At the LC-ωPBE-D3(BJ)/SMD//B3LYP-D4 level, the aqueous cleavage of the Ti-N bond of Ti(OOH)(OH)2-NHTi(OH)3 (a cluster model of titanium nitride in peroxide) by HF with H3O⁺ (3 further explicit waters, etchant at 1 mol/L, its parts already together, a path on which the metal first binds the new group) (remark: this method missed its lab check; the change with temperature is unreliable; rough, as its top isn't a saddle; the metal has fewer neighbors than in many solids, so may react far more easily than its film; the metal may hold too few waters; ωB97M-V's barriers on metals are below measured ones; forms with a further bridge, which can be much lower, were left out) shows a per-bond log10 TST rate (rate in s⁻¹) for 1 M preassociated etchant at T = 80 °C of 8.8.

According to PBE0-D3(BJ), the gas-phase reaction WOCl4 + NH3 → WOCl3(NH2) + HCl has a size of the imaginary frequency along the reaction coordinate at the transition state of 589 cm⁻¹, a R_TS(N-H) for bond breaking of 1.513 Å, a R_TS(W-Cl) for bond breaking of 2.839 Å, a R_TS(Cl-H) for bond formation of 1.416 Å and a R_TS(W-N) for bond formation of 2.015 Å.

According to RPBE on rescaled rev-vdW-DF2 geometries, Cu in place of one Ni atom in the top plane of the ferromagnetic Ni(111) surface (remark: the same calculation in rev-vdW-DF2 missed its lab check on pure metals) has a formation energy of substitutional Cu on the Ni site, referenced to solid Cu and ferromagnetic solid Ni of -0.07 eV and a segregation energy relative to the equivalent site 4.0 Å below the surface (negative if this site is favored) of -0.27 eV.

According to DFT (r2SCAN), O-vacancy defect near the interface of an amorphous SiO₂ film on amorphous InGaZnO₄ (model #2) (1.8 Å into the amorphous SiO2 from interface 1, total charge +1, reaction: among the atoms of Si-H-Si, a step that breaks In-O, In-O, Zn-O, O-Si and Si-H and forms In-O, In-O, Si-Si and O-H) (remark: one path at one site in one model; a more direct path may be much lower; more than one step, with one saddle converged; not checked against measurements) has a forward energy barrier of 3.50 eV.

According to PBE0-D3(BJ)/SMD//B3LYP-D4, the reaction of the HF₂⁻ anion with SiH₂(OH)–Ge(GeH₃)₃ (model compound for SiGe) that cleaves the Si–Ge linkage in water (3 further explicit waters, etchant at 1 mol/L, associative path) (remark: this method missed its lab check; the change with temperature is unreliable; ωB97M-V's barriers for Ge and SiGe are far above those from measured etch rates) has a per-bond log10 TST rate (rate in s⁻¹) for 1 M etchant at T = 80 °C of 3.2.

According to transition-state theory on r²SCAN+rVV10, H2 adsorbed on amorphous HfO2 with 6.7 OH per nm², carrying the product of MoCl5 → MoCl4* + Cl* (1.19 nm² cell, gas at 10 Pa) (remark: not checked against measurements; one patch of a glass that a learned potential made) has a log10 θ_mol,eq (fractional, non-reactive) at 250 °C of -8.1.

At the transition-state theory on optB88-vdW//r²SCAN+rVV10 level, the reaction MoO2Cl2 → MoO2Cl* + Cl* at a full inhibitor layer of trimethoxy(propyl)silane (bound by Si(nPr)(OMe)3 → SiC5H13O2* + CH2O* + ½ H2; 2.0 per nm²) on bare Mo(110) (1.54 nm² cell, gas at 10 Pa) (remark: not checked against measurements; from a constrained structure, not a true saddle; the adsorbed precursor is ionized, so this holds only at about one per cell; the inhibitors move aside, over an unknown barrier; the product can fall back, so it assumes a further step that takes 1 s; the top may be a constrained point on the way into the layer; with estimated vibrations) shows a log10 of the site-normalized net reaction rate in s⁻¹ at 250 °C, with competing channels neglected of 3.4, a log10 of the site-normalized net reaction rate in s⁻¹ at 400 °C, with competing channels neglected of 2.4 and a log10 of the site-normalized net reaction rate in s⁻¹ at 550 °C, with competing channels neglected of -0.3.

At the DFT (PBEsol) level, the band of the N-C stretch of CH2 bonded to C and N (mixed with the N-C stretch of CH3 bonded to N; skeletal bend at Hf bonded to two N and two O; 2 modes per cell) at the reacting site after the step O-H* + O-Hf(NEtMe)3* → (O)2Hf(NEtMe)2* + HNEtMe (earlier: Hf(NEtMe)4 binds at O-H and loses NEtMe as HNEtMe) on amorphous SiO₂ with a surface OH density of 4.1 nm⁻² (1.5 nm² cell) (remark: not checked against measurements; one small patch, and a learned potential made the glass; the product may have lower forms) shows an infrared intensity per cell for polarization perpendicular to the surface of 2.7 km/mol.

At the rev-vdW-DF2//r²SCAN+rVV10 level, the reaction SiH3CH3(g) → SiH2CH3* + H* (dissociative adsorption) at the two atoms of the upper terrace's last dimer (bare Si and bare Si) on clean vicinal Si(001)-2×1 with rebonded SB steps (4.73 nm² cell) (remark: not checked against measurements; the steps were kept buckled, though a level form with spins is lower in some methods) shows an energy of reaction, from isolated reactants to product of -1.98 eV.

At the DFT (r2SCAN) level, Co at the (11-24)[1-100] symmetric tilt grain boundary in hcp Ru (substituting for Ru, 3.1 solute atoms per nm²) shows a nearest-neighbor Co-Ru distance (shortest) of 2.29 Å, a Bader charge of the Co solute of 0.18 e and a grain boundary expansion relative to the clean boundary, measured along the boundary normal of -0.08 Å.

According to ωB97M-V/C-PCM//B3LYP-D4, splitting of SiF₃–CH₃ (a cluster mimicking low-k organosilica) at the Si–C bond by OH⁻ under aqueous conditions (4 further explicit waters, etchant at 1 mol/L, associative path) (remark: this method missed its lab check; in ωB97M-V/SMD it lies below a neighboring minimum, so is no barrier from that side) has a G_rel of the Si–O bond-forming, H-transfer transition state TS1 (25 °C, zero at separated reactants) of 35.2 kJ/mol.

According to r²SCAN-D4//ωB97X-D3(BJ), the electron-induced loss of a singly charged oxygen cation from gas-phase TeO(OH)₂ leaving neutral Te(OH)₂ and 2 free electrons (remark: not checked against measurements) has an E_th (thermochemical, 0 K) of 18.01 eV.

At the rev-vdW-DF2 on r²SCAN+rVV10 geometries level, Au adatom on free-standing single-layer hexagonal BN with a four-atom vacancy (one N plus its three nearest neighbours) whose 6 rim atoms are singly H-terminated (remark: not checked against measurements) shows an E_b for penetration through the sheet, from the landing site of 1.15 eV.

According to DFT (r2SCAN), Er on the Zr site (Er_{Zr}) in m-ZrO₂ has a Bader charge of the Er atom in charge state -1 of 2.20 e.

At the DFT (PBEsol) level, rutile TiO2 with 4 Al for Ti and 2 O vacancies in 16 formula units (lowest arrangement found, stress-free, space group C2/m, the ideal rutile cell's axes a ≤ b, single domain at 0 K and fixed strain) (remark: the same calculation in r2SCAN+rVV10 missed its lab check; undoped rutile TiO2 comes out much too soft) shows a smallest principal static dielectric constant ε_s,min of 17.7, a middle principal value of the diagonalised static permittivity tensor of 25.8 and a max. principal static k-value of 50.9.

At the rev-vdW-DF2 level, the reaction 1.321 NbSi2(s) + NbI5(g) → 0.4643 Nb5Si3(s) + 5/4 SiI4(g) (remark: this method missed its lab check, putting depositions too far uphill) shows a reaction energy (electronic) of -0.12 eV, a thermodynamic driving force as ΔG of reaction at 200 °C, each gas at 1 bar of -0.29 eV, a thermodynamic driving force as ΔG of reaction at 300 °C, each gas at 1 bar of -0.32 eV and a thermodynamic driving force as ΔG of reaction at 400 °C, each gas at 1 bar of -0.35 eV.

At the r²SCAN-D4/SMD//B3LYP-D4 level, the reaction of the HF₂⁻ anion with Ge(SiH₃)(OH)₂–SiH₃ (model compound for SiGe) that cleaves the Ge–Si linkage in water (1 further explicit water, etchant at 1 mol/L, associative path) (remark: this method missed its lab check; the change with temperature is unreliable; rough, as its top isn't a saddle; with so few waters the separated reactants lie too high, so the etchant seems too reactive; ωB97M-V's barriers for Ge and SiGe are far above those from measured etch rates) shows a per-bond log10 TST rate (rate in s⁻¹) for 1 M etchant at T = 80 °C of -7.3.

At the rev-vdW-DF2 on r²SCAN+rVV10 geometries level, one HF molecule in hydrogenated amorphous silicon carbonitride (SiCN:H) with 39% H (modelled as Si36N22C28H54) (remark: not checked against measurements; the glass is a bond-switching model; for the intact gas, which may also react with the glass) shows an insertion energy at the most favorable site (from the gas phase, negative when bound, median across 5 cells) of -0.74 eV.

At the LAK + Landauer transport level, the Σ5 (430)/(100)[001] asymmetric tilt grain boundary in CsCl-type IrAl (remark: the same calculation in r2SCAN missed its lab check on pure metals' clean boundaries; may not be converged) shows a RA product of 9.15 fΩ m², an electron reflection coefficient R (mean), (430) side incidence of 71.9 %, an electron reflection coefficient R (mean), (100) side incidence of 72.9 % and a Landauer conductance per unit cross-sectional area of 0.07912 ×10¹⁵ S/m².

According to rev-vdW-DF2//r²SCAN+rVV10, the reaction BH2* → BH* + H* (decomposition of an adsorbed fragment; the group's H moves to a surface C atom that is two bonds from its site) at two neighbouring top atoms (C-BH2 and bare C) on otherwise H-passivated 4H-SiC(000-1) (0.98 nm² cell) (remark: not checked against measurements) has a reaction energy (ΔE_rxn) of -0.01 eV.

At the a collision-limit estimate on PBE0-D3(BJ) level, the gas-phase reaction GaF3 → GaF2 + F (remark: not checked against measurements) shows an upper-bound log10 k(p→∞) at 200 °C, with k in s⁻¹ of -35.8, an upper-bound log10 k(p→∞) at 300 °C, with k in s⁻¹ of -26.5 and an upper-bound log10 k(p→∞) at 400 °C, with k in s⁻¹ of -20.0.

According to transition-state theory on r²SCAN+rVV10, MoCl5 adsorbed on a full inhibitor layer of 1,2,4-triazole (bound by triazole → C2H2N3* + ½ H2; 5.6 per nm²) on clean TiN(100) (1.78 nm² cell) (remark: not checked against measurements; with estimated vibrations) has an Arrhenius desorption activation energy of the intact molecule at 400 °C of 1.23 eV, a log10 of the attempt frequency for molecular desorption in s⁻¹ at 400 °C of 19.3, a base-10 logarithm of the rate constant for desorption of the intact molecule in s⁻¹ at 250 °C of 7.4, a base-10 logarithm of the rate constant for desorption of the intact molecule in s⁻¹ at 400 °C of 10.1 and a base-10 logarithm of the rate constant for desorption of the intact molecule in s⁻¹ at 550 °C of 11.7.

According to r²SCAN+rVV10, wz-AlN with In on 8.33% of all cation sites, added plane by plane to adjacent (0001) layers (stress-free, Al44In4N48 cell) has an average Born effective charge of Al perpendicular to the c axis of 2.54 e, a mean c-axis Born effective charge of Al of 2.71 e, an average Born effective charge of In perpendicular to the c axis of 2.62 e, a mean c-axis Born effective charge of In of 2.66 e, an average Born effective charge of N perpendicular to the c axis of -2.55 e and a mean c-axis Born effective charge of N of -2.70 e.

According to B2GP-PLYP-D3(BJ)//ωB97X-D3(BJ), gaseous IrHCl⁻ (triplet, anion of: chlorohydridoiridium) (remark: the singlet is spin-contaminated, so the true gap is probably about twice this) has an E(singlet) − E(triplet) of 0.43 eV.

At the HSE06 on r²SCAN+rVV10 geometries level, the WSe₂/Ga₂Se₃ heterobilayer with polar α-In₂Se₃-type Ga₂Se₃ (2×2 on √3×√3 cells, rotated by 30°, the polar layer strained to fit, the polar layer's dipole towards WSe2, which lies on its fourfold side) (remark: not checked against measurements) shows a valence band maximum relative to the vacuum above (at 0.50 of the way from Γ to K in the supercell's folded zone) of -5.419 eV, a VBM weight on layer 1 from the bottom of 100 %, a VBM weight on layer 2 from the bottom of 0.00 %, an energy of the conduction band bottom at the supercell zone center relative to the top-side vacuum of -3.552 eV, a CBM weight on layer 1 from the bottom of 96 % and a CBM weight on layer 2 from the bottom of 4 %.

According to DFT (r2SCAN), O interstitial in amorphous In-Ga-Zn-O (In:Ga:Zn = 5:1:3) (charge -2, as an oxide ion, with O bonded to Zn at 2.08 Å, In at 2.12 Å, In at 2.19 Å, In at 2.20 Å) (remark: a learned potential made the glass) has a harmonic frequency of the defect's highest localized mode with the host clamped of 550 cm⁻¹ and a Bader partial charge on that oxygen of -1.29 e.

At the ωB97M-V/SMD//B3LYP-D4 level, the fourth transition state in the aqueous cleavage of the Y-O bond of YCl2(H2O)-OY(OH)2(H2O) (a cluster model of Y2O3) by HF2⁻ (3 further explicit waters, etchant at 1 mol/L, a path on which the metal first binds the new group; at this point: Y-O breaks) shows a WBI(Y–O_leaving) of 0.06, an IAO partial charge of the central Y of 1.30 e and a partial charge on the leaving oxygen from intrinsic atomic orbital analysis of -0.70 e.

At the r²SCAN+rVV10 level, a 4-atom Rh cluster on bare W-terminated WC(0001) (lowest heaped or upright form) shows a closest Rh···Rh contact within the cluster of 2.56 Å, a shortest bond length to surface W of 2.53 Å, a Bader charge transfer from the cluster to the support (positive when the cluster loses electrons) of -1.49 e, a net Hirshfeld spin moment of the cluster of 2.6 Bohr magnetons and an E_adh, frozen free-cluster reference (positive = bound) of 12.42 eV.

According to DFT (PBEsol), LaNi2Si in R-3m (r2SCAN structure) has a ρ₀λ product along a (constant mean free path approximation) of 8.70 ×10⁻¹⁶ Ω m², a resistivity–mean free path product for transport along c, constant-λ approximation of 22.9 ×10⁻¹⁶ Ω m² and a ρλ product (constant mean free path, from the direction-averaged conductivity) of 11.0 ×10⁻¹⁶ Ω m².

According to hybrid DFT (HSE06), a vacancy of O in ZrSiO4 in I41/amd (in its lowest form at each charge) (remark: not checked against measurements) has a lowest principal value of the elastic dipole tensor for q = +2, E_F = E_VBM (positive = expansive) of -5.0 eV, an intermediate principal value of the force dipole tensor (elastic dipole, positive for dilation of the crystal) in the +2 charge state, E_F at the valence band top of 2.8 eV and a maximum eigenvalue of the elastic dipole tensor P_ij for q = +2 and E_F = E_VBM (positive = expansive) of 12.4 eV.

According to PBE0-D3(BJ)//ωB97X-D3(BJ), the electron-induced loss of a singly charged fluorine cation from gas-phase NbF₅(C₂H₄) leaving neutral NbF₄(C₂H₄) and 2 free electrons (remark: not checked against measurements) has an E_th (thermochemical, 0 K) of 22.37 eV.

At the ωB97M-V//ωB97X-D3(BJ) level, the gas-phase dissociation GeMe3(O2CH)⁻ (in loosely held pieces) → GeMe3 + O2CH⁻ (remark: not checked against measurements; the ion is at best metastable) shows a ΔE_diss(0 K) of 0.52 eV.